First-principles data

At the r²SCAN level, a neutral missing nitrogen atom (next to 3 Hf, 1 Nb and 2 Ti) in Hf₂TiNbN₄ (I4̄m2) (32-atom cell) shows a mean outward relaxation of the nearest neighbours around the defect of 0.004 Å and a maximum host-atom displacement Δr_max of 0.058 Å.
At the AK13 level, Ga substituting for Zn in Cu2ZnO4 (I41/amd) (1 in 4) (remark: not the ground state) shows a total magnetic moment per cell of 15 Bohr magnetons and a maximum spin magnetic moment on a single atom of 0.902 Bohr magnetons.
At the HSE06 level, a zinc dopant on a sodium site in NaBeAs (P6₃/mmc) (1 in 8) shows an energy of substitution of 2.16 eV.
At the HISS level, the (100) surface of SrAs (Immm) (6.9 Å film) shows a conduction band minimum below the vacuum level of 2.81 eV.
At the HSE06+D3(BJ) level, a selenium dopant on a tellurium site (site 4 of 4) in TiGeTe₄ (Cmc2₁) (1 in 24) shows an energy of substitution of -0.32 eV.
According to PBEsol, a (1 1 0)-oriented surface of FePt₂Au (P4/mmm) (3.9 Å film) has an electronic DOS in a window of about ±0.2 eV centered on the Fermi energy of 0.889 states/eV per atom, a spin polarization near the Fermi level of -43.94 % and a maximum spin magnetic moment on a single atom of 3.176 Bohr magnetons.
According to r2SCAN+D3(BJ)-ATM, a rhenium dopant on a tantalum site (site 2 of 2) in tritantalum pentanitride (Cmcm) (1 in 18) (remark: doubtful: it includes the strain energy of another functional's geometry) has an energy of substitution of 4.50 eV.
At the revTPSS level, the neutral indium self-interstitial in InAl₅P₆ (C222) (24-atom cell) shows a calculated largest energy gap near the Fermi level of 0.463 eV and a calculated electronic gap between occupied and empty levels of 0.000 eV.
According to PBEsol, a (112̄0)-oriented surface of HfTiN (P3m1) (6.2 Å film) has an electronic DOS in a window of about ±0.2 eV centered on the Fermi energy of 0.815 states/eV per atom.
At the PBEsol level, Mg₄AuZn₃ (R3̄m) shows an electronic DOS in a window of about ±0.4 eV centered on the Fermi energy of 0.301 states/eV per atom.
At the r²SCAN level, a neutral missing cadmium atom (site 3 of 4) in MgCd₄S₃Se₂ (P1) (30-atom cell, from the pure elements) shows an E_f of 4.23 eV.
According to HSE06, a neutral missing nitrogen atom (site 1 of 4) in In₂GaAl₃N₆ (R3) (48-atom cell, from the pure elements) (remark: doubtful: it includes the strain energy of another functional's geometry) has an E_f of 4.47 eV.
At the r2SCAN+rVV10 level, a molybdenum dopant on an aluminum site in magnesium aluminium oxide spinel (1 in 16) shows a total magnetic moment per cell of 3 Bohr magnetons.
According to AM05, a (112̄0)-oriented surface of Sc₂MnRh₃ (P3̄m1) (8.8 Å film) has a total magnetic moment per atom of 0.71 μ_B/atom.
According to r2SCAN+rVV10, Sr₂ZrMnO₆ (Fm3̄m) (remark: not the ground state) has a maximum spin magnetic moment on a single atom of 2.584 Bohr magnetons.
At the r²SCAN level, a (1 0 0)-oriented surface of Mg₂CdZn₂Se₅ (Imm2) (6.2 Å film) shows an ionization potential of 6.03 eV.
According to r2SCAN+SOC, a (1 1 0)-oriented surface of Ti₂MoAl (P4/mmm) (6.8 Å film) has a work function of 4.58 eV.
According to PBEsol, the (001) surface of ZrP2O7 (Pnnm) (10.9 Å film) has an ionization potential of 8.13 eV.
According to r²SCAN, a zirconium dopant on an iron site (site 1 of 2) in triiron tetraoxide (Amm2) (1 in 18) has a cell length a of 9.846 Å, a lattice parameter b of 2.803 Å, a lattice parameter c of 9.885 Å, a mean dopant-site bond length (CN = 6) of 2.156 Å and a relative variation of the volume per atom of 1.389 %.
At the r2SCAN+SOC level, a (1 1 0)-oriented surface of MoRuAl (I4mm) (4.2 Å film) shows an electronic DOS in a window of about ±0.2 eV centered on the Fermi energy of 0.805 states/eV per atom.
At the PBEsol level, ZrTa₂Nb₃ (P4/mmm) shows a ΔHf of 0.04 eV atom⁻¹.
At the r²SCAN level, a (1 0 0)-oriented surface of MnPt₂Cu₆ (C2/m) (10.5 Å film) (remark: not the ground state) shows a specific surface energy of 1.87 J/m2.
According to TASK, 2H-tantalum(IV) selenide (P6₃/mmc) has an electronic DOS in a window of about ±0.4 eV centered on the Fermi energy of 0.592 states/eV per atom.
At the WC level, Al substituting for Si (next to 10 Ni) in CoNi7Si2Ge2 (Pm) (1 in 4) shows an electronic DOS in a window of about ±0.4 eV centered on the Fermi energy of 0.489 states/eV per atom.
At the r²SCAN level, ZrPtIn₂ (P4/mmm) shows an electronic DOS in a window of about ±0.4 eV centered on the Fermi energy of 0.420 states/eV per atom.
At the r2SCAN+rVV10 level, neutral antisite niobium on the tellurium sublattice (site 1 of 2) in NbW₃Se₆Te₂ (P3m1) (36-atom cell) shows a mean outward relaxation of the nearest neighbours around the defect of -0.208 Å and a maximum host-atom displacement Δr_max of 0.214 Å.
At the r²SCAN level, a tin dopant on a germanium site in Ta₂Ge (I4/mcm) (12.5% Sn) shows a cell length a of 6.221 Å, a lattice parameter c of 5.293 Å, a mean dopant-site bond length (CN = 10) of 2.747 Å and a relative variation of the volume per atom of 2.036 %.
According to HSE06, Ga2Ge2O7 (C2/m) has a calculated direct band gap of 4.597 eV and a directionally averaged hole effective mass (harmonic mean) of 1.731 mₑ.
At the GAM level, Co3Pt3Ni (R3m) (remark: doubtful: it includes the strain energy of another functional's geometry) shows a ΔHf of 0.04 eV atom⁻¹.
At the optB88-vdW level, a (101̄0)-oriented surface of BaCu₂Si (P6₃/mmc) (10.7 Å film) (remark: doubtful: it includes the strain energy of another functional's geometry) shows a specific surface energy of 1.08 J/m2.
According to optB88-vdW, a neutral missing tin atom (site 2 of 3) in ordered Sn₀.₁₈₇₅Ge₀.₄₃₇₅Si₀.₃₇₅ (Cm) (32-atom cell, from the pure elements) (remark: doubtful: it includes the strain energy of another functional's geometry) has an E_f of 1.03 eV.
According to PBEsol, a (0001)-oriented surface of beryllium monoxide (P6₃/m) (8.3 Å film) has a specific surface energy of 1.30 J/m2.